DFT results

1. bare Rh(111), Si atom (in C4H13NSi2; bonded to N and 3 C) of reacted SiMe3(NHSiMe3) (split into C4H13NSi2 (on Rh) and 2 × CH3 (on Rh)), coverage 1.01 per nm²: RPBE ΔSCF on r2SCAN+rVV10 geometries (remark: not checked against measurements; other products may be lower; the hole is probably overscreened in this small cell) core-level Si 2p3/2 binding-energy shift (relative to Si bonded to N and 3 C in gaseous SiMe3(NHSiMe3), after adding the adsorbate-free surface's work function) 0.06 eV
2. amorphous SiO2 with 4.1 OH per nm², Si atom (in C7H18NSi, which has no bond to the surface; bonded to N and 3 C) of reacted trimethyl(pyrrolidino)silane (turned into C7H18NSi (with H from the slab, with no bond to the surface)), coverage 0.69 per nm²: r2SCAN ΔSCF on r2SCAN+rVV10 geometries (remark: not checked against measurements; one small patch, and a learned potential made the glass; the surface is metastable, as it has a lower form; other products may be lower) core-level Si 2p3/2 binding-energy shift (relative to Si bonded to N and 3 C in gaseous SiMe3(NC4H8)) 1.33 eV, initial-state part of the Si 2p3/2 shift (relative to Si bonded to N and 3 C in gaseous SiMe3(NC4H8)) 1.84 eV, final-state (screening) part of the Si 2p3/2 shift (relative to Si bonded to N and 3 C in gaseous SiMe3(NC4H8)) -0.51 eV
3. Ru(0001), with a quarter layer of O in hcp hollows (2×2), Si atom (in H4NSi3; bonded to 2 H and N, and to Ru of the surface) of reacted trisilylamine (split into H4NSi3 (on O and Ru) and 5 × H (on Ru)), coverage 0.99 per nm²: r2SCAN ΔSCF on r2SCAN+rVV10 geometries (remark: not checked against measurements; other products may be lower) Si 2p3/2 binding energy shift relative to Si bonded to 3 H and N in gas-phase SiH₃(NSi₂H₆), with the work function of the adsorbate-free surface added -2.32 eV, initial-state part of the Si 2p3/2 shift (relative to Si bonded to 3 H and N in gaseous SiH3(NSi2H6), after adding the adsorbate-free surface's work function) 0.58 eV, final-state (screening) part of the Si 2p3/2 shift (relative to Si bonded to 3 H and N in gaseous SiH3(NSi2H6), after adding the adsorbate-free surface's work function) -2.90 eV
4. clean α-Al₂O₃(0001), Si atom (in C4H12NSi; bonded to 2 H and N, and to O of the surface) of reacted SiH3(NEt2) (split into C4H12NSi (on Al and O) and H (on Al)), coverage 0.73 × 10¹⁴ cm⁻²: r2SCAN ΔSCF on r2SCAN+rVV10 geometries (remark: not checked against measurements; other products may be lower) core-level Si 2p3/2 binding-energy shift (relative to Si bonded to 3 H and N in gaseous SiH3(NEt2)) 0.41 eV, initial-state part of the Si 2p3/2 shift (relative to Si bonded to 3 H and N in gaseous SiH3(NEt2)) 1.46 eV, final-state (screening) part of the Si 2p3/2 shift (relative to Si bonded to 3 H and N in gaseous SiH3(NEt2)) -1.05 eV
5. Si(100)-(2×1), with one OH and one H on each dimer, and every OH on the same side of the row, Si atom (in a molecule with no bond to the surface; bonded to N and 3 C) of intact adsorbed SiMe3(NMe2), coverage 0.85 per nm²: PBEsol ΔSCF on r2SCAN+rVV10 geometries (remark: not checked against measurements) chemical shift of the silicon 2p3/2 binding energy relative to Si with one N and 3 C neighbours in N,N-dimethyltrimethylsilylamine vapour -0.45 eV
6. (2×2)-O_fcc/Ir(111) at θ_O = 0.25, Si atom (in ClHSi; bonded to H and Cl, and to O and Ir of the surface) of reacted SiH2Cl2 (split into ClHSi (on Ir and O), OH (with O from the slab, with no bond to the surface) and Cl (on Ir)), coverage 0.98 × 10¹⁴ cm⁻²: r2SCAN ΔSCF on r2SCAN+rVV10 geometries (remark: not checked against measurements; other products may be lower) binding-energy shift ΔEB of the Si 2p3/2 level from that of Si bound to 2 H and 2 Cl in gaseous SiH₂Cl₂ after addition of the adsorbate-free surface's work function φ -2.76 eV, initial-state term of the Si 2p3/2 BE shift against Si with bonds to 2 H and 2 Cl in SiH₂Cl₂ vapour, after addition of the work function of the surface without the adsorbate 0.01 eV, final-state (screening) part of the Si 2p3/2 shift (relative to Si bonded to 2 H and 2 Cl in gaseous SiH2Cl2, after adding the adsorbate-free surface's work function) -2.77 eV
7. amorphous InGaZnO₄ with 6.9 OH groups/nm², Si atom (bonded to 3 C, and to O of the surface) of intact adsorbed SiMe3Cl, coverage 0.86 × 10¹⁴ cm⁻²: HSE06 ΔSCF on r2SCAN+rVV10 geometries (remark: not checked against measurements; one small patch, and a learned potential made the glass; the surface is metastable, as it has a lower form; partly dissociated, with a bond stretched by over 18%; at best metastable, as a reacted form is lower) Si 2p3/2 XPS chemical shift vs. Si bonded to 3 C and one Cl in gas-phase TMCS -1.07 eV
8. clean NiSi(010) surface (indexed in Pnma with b as the shortest axis), Si atom (bonded to 4 Br) of intact adsorbed SiBr4, coverage 0.89 × 10¹⁴ cm⁻²: PBEsol ΔSCF on r2SCAN+rVV10 geometries (remark: not checked against measurements; the thin slab distorts; the surface is metastable, as it has a lower form; at best metastable, as a reacted form is lower) Si 2p3/2 binding energy shift relative to Si bonded to 4 Br in gas-phase SiBr₄, with the work function of the adsorbate-free surface added -2.21 eV